La₂NiAl₈ intermetallic (space group #123) by MACE-MPA-0 (machine-learned potential) (remark: without LO-TO splitting) → ω_max(Γ) 342 cm-1
ZnSnS₂ (zinc tin sulfide) (space group #25) by PW91 (remark: without LO-TO splitting) → ω_max(Γ) 264 cm-1